DFT results

* O diffusion along the coincidence interface of Mo(110) with TiN(001), matched at 12:10 surface cells, rotated by 26.2°, TiN strained by -1.9% and -4.1%: RPBE (remark: the same calculation in r2SCAN missed its lab check; an idealized interface; the path in the bulk is nearly flat, and its top is unsure) minimum activation energy over directions, referenced to bulk diffusion 1.08 eV, effective boundary activation energy with segregation, Qgb + E_seg, minus the bulk activation energy (lowest-Q direction) -1.39 eV
* Pd diffusion along the Σ7 (21-30)[0001] symmetric tilt grain boundary in hcp Ru: PBEsol (remark: the same calculation in r2SCAN missed its lab check; may depend on the cell's width) minimum activation energy over directions, referenced to bulk diffusion -2.09 eV, effective boundary activation energy with segregation, Qgb + E_seg, minus the bulk activation energy (lowest-Q direction) -2.85 eV
* S grain boundary diffusion along the Σ9 (221)[1-10] symmetric tilt boundary in fcc Rh: r2SCAN (remark: this method missed its lab check; may depend on the cell's width) minimum activation energy over directions, referenced to bulk diffusion -1.42 eV, effective boundary activation energy with segregation, Qgb + E_seg, minus the bulk activation energy (lowest-Q direction) -3.06 eV
* Cu diffusion along the Σ3(112)[1-10] symmetric tilt GB in fcc Ir: PBEsol (remark: the same calculation in r2SCAN missed its lab check; may depend on the cell's width) minimum activation energy over directions, referenced to bulk diffusion -0.98 eV, effective boundary activation energy with segregation, Qgb + E_seg, minus the bulk activation energy (lowest-Q direction) -1.18 eV
* Ir self-diffusion along the coincidence interface of Ir(111) with bcc Ta(110), matched at 6:5 surface cells, rotated by 19.5°, Ta strained by 0.8% and -1.3%: r2SCAN (remark: this method missed its lab check; an idealized interface; metastable, as the host can rebuild around the defect; the defect probably lies lower away from the interface; may depend on the cell's width) minimum activation energy over directions, referenced to bulk diffusion -1.42 eV
* migration of ruthenium in the plane of the coincidence interface between Rh(111) and the Ti-terminated (111) face of TiN, matched at 16:13 surface cells, rotated by 13.9°, TiN strained by -0.4% and -0.4%: r2SCAN (remark: this method missed its lab check; an idealized interface; metastable, as the host can rebuild around the defect; not relaxed in its magnetic state) minimum activation energy over directions, referenced to bulk diffusion -0.30 eV, effective boundary activation energy with segregation, Qgb + E_seg, minus the bulk activation energy (lowest-Q direction) -0.20 eV